Simulation summary

CdIn2SnO6 [R3]
functional: PBEsol
elastic Debye temperature: 395.3 K

SrAg2Se2 [I4/mmm]
functional: SevenNet-0 (machine-learned potential)
elastic Debye temperature: 160.3 K

TaSnSi2CGe3 [Cm]
functional: PBEsol
elastic Debye temperature: 255.6 K

ZrTaV10 [C2/m]
functional: PBEsol
elastic Debye temperature: 249.4 K